| Compound | Case | Theory | Remark | Dissociation energy at 0 K [eV] |
|---|---|---|---|---|
| the gas-phase dissociation VHEt3⁺ (rearranged) → VEt3 + H⁺ | - | ωB97M-V//ωB97X-D3(BJ) | not checked against measurements | 10.01 |
| gas-phase dissociation YEt2(NH2)⁻ (rearranged) → YEt2 + NH2⁻ | - | ωB97M-V//ωB97X-D3(BJ) | not checked against measurements | 3.96 |
| gas-phase dissociation CrO2(OEt)2⁻ → CrO2(OEt) + OEt⁻ | - | ωB97M-V//ωB97X-D3(BJ) | not checked against measurements; the double hybrid and the other functionals disagree | 4.04 |
| gas-phase dissociation InCl2(hmds)⁺ → InCl(hmds) + Cl⁺ | hmds: bis(trimethylsilyl)amido | ωB97M-V//ωB97X-D3(BJ) | not checked against measurements | 8.58 |